DFT results

Within PBEsol ΔSCF on r²SCAN+rVV10 geometries, a surface Hf atom (bonded to 6 O, and to Cl of the adsorbate; 1.3 Å below the adsorbate-free surface's top heavy atom; one of 2 alike) beside intact adsorbed MoOCl4 on clean m-HfO2(-111) (surface coverage 0.76 nm⁻²) (remark: its lab check passed, but had no case like this; less sure for a transition metal in a compound) is found to have a Hf 4f7/2 binding energy shift relative to the substrate peak of 0.03 eV.